First-principles data

α-cristobalite SiO2(101) with a single-silanol density of 4.9 nm⁻², band of the rock of CH2 bonded to C and O (mixed with the O-C stretch of CH2 bonded to C and O; the 2nd highest in wavenumber of 3 such; one mode per cell) at the reacting site after the step O-HfCl3* + glycol → O-HfCl2(OCH2CH2OH)* + HCl (earlier: HfCl4 binds at O-H and loses Cl as HCl), computational cell 1.6 nm² in area
functional: rev-vdW-DF2
remark: not checked against measurements; the product may have lower forms
IR band intensity per simulation cell (electric field along the surface normal): 0.0 km/mol